At the r²SCAN level, a Mn-on-Ir substitution in NiAs-type IrSn (P63/mmc) (16.7% Mn substitution) shows an a of 4.063 Å, a cell length c of 5.542 Å, a mean distance between the dopant and its 8 nearest neighbours of 2.786 Å and a per-atom volume change ΔV/V_0 of 2.034 %.

According to r²SCAN, NbV2 (Fd-3m) has an a of 7.126 Å.

According to HSE06, an As-on-S substitution (next to 4 Zn) in Mg3S2Se5Zn4 (R3m) (1 of 6 replaced) has an a of 4.066 Å, a cell length c of 69.48 Å, a mean distance between the dopant and its 4 nearest neighbours of 2.508 Å and a per-atom volume change ΔV/V_0 of 0.861 %.

According to r²SCAN+rVV10, Br substituting for Te (site 4 of 4) in Sn4AsTe7 (P-3m1) (1 in 21) has an a of 4.224 Å, a cell length c of 24.38 Å, a mean distance between the dopant and its 6 nearest neighbours of 3.226 Å and a per-atom volume change ΔV/V_0 of 1.134 %.

According to r²SCAN, a Hf-on-Sc substitution in Au2RhSc (P4/mmm) (1 of 8 replaced) has an a of 3.982 Å, a cell length c of 4.192 Å, a mean distance between the dopant and its 12 nearest neighbours of 2.860 Å and a per-atom volume change ΔV/V_0 of 0.446 %.

According to PBEsol, FeGa2MgRu4 (P4/mmm) (remark: not the ground state) has an a of 4.200 Å and a cell length c of 6.054 Å.

According to r²SCAN, Sb substituting for Te in In4TeS3 (Pm) (1 in 4) has an a of 4.763 Å, a cell length b of 4.092 Å, a cell length c of 10.97 Å, a mean distance between the dopant and its 3 nearest neighbours of 2.826 Å and a per-atom volume change ΔV/V_0 of -2.152 %.

At the HSE06 level, IrO4Rb4 (I4/m) (remark: not the ground state) shows an a of 8.320 Å, a cell length c of 5.628 Å, a ρ of 5.098 g cm⁻³, a mean distance to the closest neighbouring atom of 2.266 Å and a shortest interatomic distance of 1.908 Å.

At the r²SCAN level, a P-on-Se substitution (site 2 of 2) in Pb6SSe2Te3 (P3m1) (1 of 8 replaced) shows an a of 4.450 Å, a cell length c of 21.87 Å, a mean distance between the dopant and its 6 nearest neighbours of 2.951 Å and a per-atom volume change ΔV/V_0 of -0.993 %.

At the r²SCAN level, a Nb-on-Ti substitution (14-fold site) in CGa2Ti6 (P-62m) (1 of 18 replaced) shows an a of 6.940 Å, a cell length c of 3.196 Å, a mean distance between the dopant and its 2 nearest neighbours of 2.318 Å and a per-atom volume change ΔV/V_0 of 0.474 %.

At the r²SCAN level, a Zn-on-Ga substitution in AuGaSnZr (Pmmm) (1 of 8 replaced) shows an a of 4.068 Å, a cell length b of 4.271 Å, a cell length c of 4.431 Å, a mean distance between the dopant and its 12 nearest neighbours of 2.978 Å and a per-atom volume change ΔV/V_0 of -0.183 %.

At the PBEsol level, an Ag-on-Ru substitution in Co3Mn4Ru (Pmmm) (1 of 4 replaced) shows an a of 2.859 Å, a cell length b of 4.063 Å, a cell length c of 8.085 Å, a mean distance between the dopant and its 14 nearest neighbours of 2.693 Å and a per-atom volume change ΔV/V_0 of 1.447 %.

At the r²SCAN level, TaW7 (P4/mmm) shows an a of 4.500 Å and a cell length c of 6.366 Å.

At the PBEsol level, Cr5Al (Cmmm) (remark: doubtful) shows an a of 4.076 Å, a cell length b of 12.11 Å, a cell length c of 2.891 Å, a ρ of 6.680 g cm⁻³, a mean distance to the closest neighbouring atom of 2.448 Å and a shortest interatomic distance of 2.433 Å.

According to r²SCAN, MgHg4SSe4 (Cm) has an a of 7.454 Å, a cell length b of 4.321 Å, a cell length c of 17.72 Å, a ρ of 6.902 g cm⁻³, a mean distance to the closest neighbouring atom of 2.615 Å and a mean interatomic distance between selenium and its 4 nearest neighbouring atoms of 2.651 Å.

According to r²SCAN, a Br-on-N substitution in pyrite-type palladium pernitride (Pa-3) (1 of 32 replaced) has an a of 5.107 Å and an average nearest-neighbor distance at the doped site of 1.844 Å.